Computed values

formula & space group & system & theory & remark & result \\
\hline
Pt2GeO6 & C2/m, no. 12 & electron transport & r2SCAN+SOC & - & Seebeck coefficient at 300 K (doping 1e+18 per cm³) -506 μV/K; Seebeck coefficient at 300 K (doping 1e+19 per cm³) -310 μV/K; Seebeck coefficient at 300 K (doping 1e+20 per cm³) -135 μV/K; Seebeck coefficient at 300 K (doping 1e+21 per cm³) -57 μV/K \\
smirnite (Bi2O2(TeO3)) & - & p-type conduction & HSE06+SOC & - & Seebeck coefficient at 300 K (doping 1e+18 per cm³) 557 μV/K; Seebeck coefficient at 300 K (doping 1e+19 per cm³) 360 μV/K; Seebeck coefficient at 300 K (doping 1e+20 per cm³) 174 μV/K; Seebeck coefficient at 300 K (doping 1e+21 per cm³) 29 μV/K \\
KAs4O6(N3) & P6/mmm, no. 191 & electron transport & HSE06+SOC & - & Seebeck coefficient at 300 K (doping 1e+18 per cm³) -396 μV/K; Seebeck coefficient at 300 K (doping 1e+19 per cm³) -207 μV/K; Seebeck coefficient at 300 K (doping 1e+20 per cm³) -63 μV/K; Seebeck coefficient at 300 K (doping 1e+21 per cm³) -57 μV/K \\
aluminate sodalite Ca4Al6O12Te & - & electron transport & HSE06+SOC & - & Seebeck coefficient at 300 K (doping 1e+18 per cm³) -374 μV/K; Seebeck coefficient at 300 K (doping 1e+19 per cm³) -186 μV/K; Seebeck coefficient at 300 K (doping 1e+20 per cm³) -55 μV/K \\
SrGa2Te4 & Cccm, no. 66 & p-type conduction & r2SCAN+SOC & The undoped crystal's own electrons and holes change the coefficient by 10 μV/K or more up to 10¹⁸ per cm³ at 600 K and up to 10¹⁹ at 900 K, and the second set's often at heavier doping and lower temperature too. Those values, of which some even have their sign reversed, hang on the gap, and on giving electrons and holes the same relaxation time. r2SCAN usually makes a gap too narrow. HSE06 gives these bands a gap of 0.85 eV & Seebeck coefficient at 300 K (doping 1e+18 per cm³) 492 μV/K; Seebeck coefficient at 300 K (doping 1e+19 per cm³) 299 μV/K; Seebeck coefficient at 300 K (doping 1e+20 per cm³) 135 μV/K; Seebeck coefficient at 300 K (doping 1e+21 per cm³) 47 μV/K \\
Na2UTeO7 & Ama2 & electrons & r2SCAN+SOC & The electrons are so heavy that they may hop rather than move in bands, which the calculation assumes & Seebeck coefficient at 300 K (doping 1e+18 per cm³) -763 μV/K; Seebeck coefficient at 300 K (doping 1e+19 per cm³) -565 μV/K; Seebeck coefficient at 300 K (doping 1e+20 per cm³) -366 μV/K; Seebeck coefficient at 300 K (doping 1e+21 per cm³) -165 μV/K \\
Bi4GeS7 & Cm, no. 8 & p-type conduction & HSE06+SOC & - & Seebeck coefficient at 300 K (doping 1e+18 per cm³) 582 μV/K; Seebeck coefficient at 300 K (doping 1e+19 per cm³) 385 μV/K; Seebeck coefficient at 300 K (doping 1e+20 per cm³) 196 μV/K; Seebeck coefficient at 300 K (doping 1e+21 per cm³) 54 μV/K \\
BaB2O4 & R3c & electrons & HSE06+SOC & - & Seebeck coefficient at 300 K (doping 1e+18 per cm³) -409 μV/K; Seebeck coefficient at 300 K (doping 1e+19 per cm³) -218 μV/K; Seebeck coefficient at 300 K (doping 1e+20 per cm³) -71 μV/K \\